{"formula": "gaseous CFBr2I", "case": "name: dibromofluoroiodomethane", "xc": "ωB97M-V without VV10//ωB97X-D3(BJ)", "remark": "not checked against measurements", "isotropic static electronic polarizability [Å^3]": 13.6}
{"formula": "gaseous CdO", "case": "name: cadmium monoxide", "xc": "ωB97M-V without VV10//ωB97X-D3(BJ)", "remark": "not checked against measurements; spin-contaminated", "isotropic static electronic polarizability [Å^3]": 7.50}
{"formula": "gaseous Mo(PhEt)(CO)", "case": "name: carbonyl(ethylbenzene)molybdenum", "xc": "ωB97M-V without VV10//ωB97X-D3(BJ)", "remark": "not checked against measurements", "isotropic static electronic polarizability [Å^3]": 21.6}
{"formula": "gaseous PtMe", "case": "name: methylplatinum", "xc": "ωB97M-V without VV10//ωB97X-D3(BJ)", "remark": "not checked against measurements", "isotropic static electronic polarizability [Å^3]": 7.64}
{"formula": "gaseous SiCl3(StBu)", "case": "name: (tert-butanethiolato)trichlorosilane", "xc": "ωB97M-V without VV10//ωB97X-D3(BJ)", "remark": "not checked against measurements", "isotropic static electronic polarizability [Å^3]": 20.1}
{"formula": "gaseous Pt(CO)", "case": "name: carbonylplatinum", "xc": "ωB97M-V without VV10//ωB97X-D3(BJ)", "remark": "not checked against measurements", "isotropic static electronic polarizability [Å^3]": 7.35}
{"formula": "gaseous Ti(NH3)", "case": "name: amminetitanium", "xc": "ωB97M-V without VV10//ωB97X-D3(BJ)", "remark": "not checked against measurements", "isotropic static electronic polarizability [Å^3]": 22.1}
{"formula": "gaseous SnMeBr", "case": "name: bromo(methyl)tin", "xc": "ωB97M-V without VV10//ωB97X-D3(BJ)", "remark": "not checked against measurements", "isotropic static electronic polarizability [Å^3]": 12.0}